We ran first-order quasi-harmonic phonons in HSE06 (with r2SCAN's k-mesh correction) on MgSiF6 (R-3) and found that its α_a(300 K) from HSE06 is 28.9 ppm/°C, its axial TEC (1/b)(db/dT) at 300 K from HSE06 is 28.9 ppm/°C, its thermal expansion coefficient along the c axis at 300 K (HSE06) is 4.6 ppm/°C, its minimum linear thermal expansion coefficient over all directions at 300 K (HSE06) is 4.6 ppm/°C and its max. CLTE in any direction (300 K, HSE06) is 28.9 ppm/°C.